| Formula | Space group | Case | Method | Remark | per-atom excess energy E_exc vs. bulk (0 K) [eV per atom] | Excess energy per unit nominal surface area at 0 K [J m-2] |
|---|---|---|---|---|---|---|
| cubic Nb3Al | Pm-3n, No. 223 | free-standing wire, 0.83 nm across and running along [100],, wire stoichiometry Al4Nb12, 16 atoms in the 1D unit cell | RPBE on rescaled r2SCAN geometries | not checked against measurements | 1.126 | 2.10 |